First-principles data

| compound | system | functional | remark | result |
|---|---|---|---|---|
| bare (101) surface of anatase TiO₂ | O atom (bonded to C and Si, and to Ti of the surface) of intact adsorbed SiMe3(OMe), coverage 0.86 per nm² | HSE06 ΔSCF on r2SCAN+rVV10 geometries | its lab check passed, but had no case like this | EB(O 1s) (adsorbate-free surface E_vac = 0, calibrated to one experimental line) 538.16 eV; XPS chemical shift of O 1s from the substrate component 2.52 eV |
| gas-phase oxidative-addition pathway from Ru(CH₂CHCHCH₂)(CO)₂ + H₂O to RuH(CH₂CHCHCH₂)(OH)(CO)₂ | - | PW6B95-D3(BJ)//ωB97X-D3(BJ) | the same calculation in ωB97M-V missed its lab check on transition metals' reaction enthalpies; a species has a lower, rearranged form | 298 K reaction enthalpy 16.5 kJ mol⁻¹ |